Simulation summary

Calculations on the vapor-phase conversion of SnCl$_{4}$ and SiH$_{2}$I$_{2}$ into SnCl$_{3}$I and SiH$_{2}$ClI by exchange of ligands with r²SCAN-D4//ωB97X-D3(BJ) (remark: not checked against measurements) yield a singlet TS enthalpy relative to isolated reactants (T = 298 K) of 89.8 kJ mol⁻¹.